2H-SiC, B4-type starting model by LAK (remark: doubtful: it includes the strain energy of another functional's geometry) → energy relative to the Cm structure -710.9 meV/atom
ordered Si0.5Ge0.5 (P6_3/mmc, #194) by TPSS (remark: doubtful: it includes the strain energy of another functional's geometry) → energy relative to the Cm structure 317.8 meV/atom
ordered Mg0.5Zn0.5O (P3m1, #156) by PBEsol → energy relative to the Cm structure -1.40 meV/atom